Computed values

When Sr2TiSnO6 (strontium titanium tin oxide) [P4/mmm, No. 123] is calculated with DFT-r2SCAN (remark: doubtful), the average electron effective mass is 1.92 m_e.

When an ultrathin sheet of 2H-WSSe (2-layer) is calculated with rev-vdW-DF2 (remark: doubtful), the average electron effective mass is 0.62 m_e.

We ran DFT (LDA) on KYF4 [R-3m] and found that its average electron effective mass is 0.56 m_e.

When ordered InP0.8As0.2 [Imm2, No. 44] is calculated with RPBE, the average electron effective mass is 0.04 m_e.

We ran PBEsol+D3 on a sheet of beta-InSe [P63/mmc] (2 layers) and found that its average electron effective mass is 0.15 m_e.

We ran r2SCAN+D3(BJ) on ordered SrSe0.25S0.75 [Pm-3m, No. 221] and found that its average electron effective mass is 0.40 m_e.

When ordered W0.5Mo0.5S2 [Cm, No. 8] is calculated with DFT-PBE (remark: doubtful), the average electron effective mass is 0.64 m_e.

When ordered AlP0.375As0.25Sb0.375 [Pm, No. 6] is calculated with DFT-PBEsol, the average electron effective mass is 0.29 m_e.